Calculated properties

a mean-field microkinetic model on RPBE//rev-vdW-DF2 (worse than guessing on published processes) gives ruthenium deposition on Ru(0001) via successive CpRuMe(CO)2 and H<sub>2</sub>O thermal ALD half-cycles (doses: 10 Pa for 2 s then 100 Pa for 10 s, with 5 s purges) (remark: this model missed its lab check; the model has no sink for the precursor's carbon, so any that stays limits growth) a lowest temperature of the ALD window (scanned from 50 to 400 °C) of 375 °C.
detailed balance with unit sticking on rev-vdW-DF2 gives CuF adsorbed on Cu(111) (remark: this method missed its lab check on binding energies) a log10 of the desorption rate constant in s⁻¹ (200 °C) of -9.3, a log10 of the desorption rate constant in s⁻¹ (300 °C) of -5.0 and a log10 of the desorption rate constant in s⁻¹ (400 °C) of -2.0.
r2SCAN+rVV10//PBE0-D3(BJ) predicts that the gas-phase reaction Sc(Me-amd)Cp2 → Sc(CH3)Cp2 + CH3NCNCH3 (Me-amd: N,N'-dimethylacetamidinate) (remark: the same calculation in ωB97M-V missed its lab check on main-group barriers; the saddle lies below the separated products; a bond opens before this saddle, over an unknown barrier) has an activation enthalpy at 298 K (one step) of 227.9 kJ/mol.
r2SCAN+rVV10 gives interstitial C at the coincidence interface of Al-terminated θ-CuAl2(001) with two sheets of graphene (1.08 nm² per solute atom, 3:20 coincidence of surface unit cells, 15° in-plane rotation, strain in graphene of 3.5% and -0.4%) (remark: not checked against measurements; an idealized interface, with no sites tried inside the graphene; may not be fully relaxed) a free-surface segregation energy from an interstitial site in bulk CuAl2 (negative if bound) (solute on the graphene fracture surface) of 5.02 eV.